Calculated properties

formula	space group	method	electron effective mass [m_e]
ordered Mg0.25Cd0.25Zn0.5S	I-42m, No. 121	r²SCAN	0.22
KGaGeSe3	Cmcm	r2SCAN+rVV10	0.20
TiFe2Li3O6	P-1, No. 2	r2SCAN+U	7.60
MgAgK2F6	P4/mmm, No. 123	r²SCAN	0.52
BaGe2S5	Fd-3m, No. 227	r2SCAN+rVV10	1.20
BOYS	R-3, No. 148	r²SCAN	0.58
HfLiRbSe3	Cmcm, No. 63	r2SCAN+rVV10	0.54
Hf2ON2	P1, No. 1	r²SCAN	0.66